Simulation summary

| Compound | Symmetry | Functional | V/N [A^3/atom] |
|---|---|---|---|
| Sc₄InAlN₆ (scandium indium aluminum nitride) | Cm | DFT (PBEsol) | 11 |
| ordered ZnTe₀.₅S₀.₅ | P-4m2 | AM05 | 23 |